Cs3Bi [Fm-3m] by r²SCAN+rVV10 → net spin moment 0.00 μ_B/atom